Simulation summary

Crystal  System  Functional  Remark  Result
bare (-111) surface of monoclinic ZrO2  C atom (in C2H5; bonded to 2 H and C, and to Zr of the surface; C-C 1.53 Å, C-surface Zr 2.39 Å) of the adsorbed product of the step ZnEt* → Zn* + Et* (earlier: ZnEt2 dissociates at its bond to Et), areal coverage of 0.75 per square nanometer  r2SCAN ΔSCF on r2SCAN+rVV10 geometries  not checked against measurements; the product may have lower forms  carbon 1s binding-energy shift relative to gas-phase Zn(C2H5)2 C bonded to 3 H and C -2.27 eV; initial-state part of the C 1s shift (relative to C bonded to 3 H and C in gaseous ZnEt2) 0.01 eV; final-state (screening) component of the C 1s core-level shift relative to C bonded to 3 H and one C neighbour in gaseous diethylzinc -2.28 eV
silanol-terminated SiO2(101) in the α-cristobalite structure, α_OH = 4.9 OH/nm² (single silanols only)  reaction O-H* + O-ZrCl3* → (O)2ZrCl2* + HCl (later ligand exchange; following O-H* + ZrCl4 → O-ZrCl3* + HCl; the grafted Zr is bonded to one O and one OH of the surface), cell cross-section 1.63 nm² parallel to the surface  r2SCAN+rVV10  -  length of the newly formed Zr-O bond in the product 1.93 angstrom
an O vacancy near the interface of amorphous ZrO2 on amorphous Al2O3  0.6 Å into the amorphous ZrO2 from interface 1, total charge 0, reaction: the O vacancy + H2 → 2 H on its cations  DFT-HSE06  one path at one site in one model; the H2 is bound to the site; an end point may not be fully relaxed; the start is hardly a minimum; not checked against measurements  reaction energy, ΔE -1.17 eV
amorphous oxide of In and Zn in the atomic ratio 2:1  Zn atom (bonded to 4 O; 3.89 Å from the defect) at interstitial H (charge -1; as H on metal; nearest metals In at 1.8 Å, In at 1.8 Å, In at 3.2 Å, In at 3.5 Å and In at 3.6 Å)  DFT-r2SCAN  not checked against measurements; a learned potential made the glass; usually not the lowest form at this charge; includes a lasting rearrangement of the glass; without the cell's charged background, about 0.2 eV higher per unit of positive charge; with the core hole its sign may differ  initial-state Zn 1s binding energy relative to the average for zinc in the defect-free film 0.51 eV; initial-state contribution to the Zn 1s binding energy shift, referenced to the same atom with no defect present -0.02 eV
a-InGaZnO (In:Ga:Zn = 5:1:6)  O atom (bonded to 1 In, 1 Ga and 2 Zn; to 1 In, 1 Ga and 1 Zn without the defect; 3.66 Å from the defect) at an O vacancy holding one H (charge +1; as H on metal; the missing O was bonded to 2 In and 2 Zn; nearest metals Zn at 2.0 Å, In at 2.1 Å, In at 2.1 Å, Ga at 3.7 Å and Ga at 3.7 Å)  LAK on r2SCAN geometries  such values missed their lab check; a learned potential made the glass; includes a lasting rearrangement of the glass  C_Q(¹⁷O) 2.51 MHz
(010) surface of α-MoO3 with 5.4 HBr per nm² adsorbed on the clean surface  simulation cell with a 1.29 nm² cross-section parallel to the surface  r2SCAN+rVV10  a rebuilt layer, which a real surface needn't reach; the slab may be too thin  vacuum level shift relative to the unmodified surface, referenced to the electrostatic potential deep in the slab -0.56 eV
layered hexagonal AlN co-doped with 16.7 cat% Mg and 16.7 cat% Sn, held flat  fully relaxed Al32Mg8Sn8N48 supercell, one special quasi-random structure  DFT (LDA)  not checked against measurements  a lattice parameter 3.380 angstrom; lattice constant c 4.292 angstrom
diamond (carbon)  interstitial carbon, charge -1, D2 but nearly D2d symmetry, local vibrational mode: the highest of 2, mainly a stretch of C-C  HSE06 at r2SCAN's lattice  -  harmonic vibrational frequency 1944 cm^-1